Computed values

Zr4Si3Ge5 [Cm] by LDA (remark: doubtful: it includes the strain energy of another functional's geometry) => energy of mixing from ZrSi2 and ZrGe2 in the Cmcm structure 15.62 meV/atom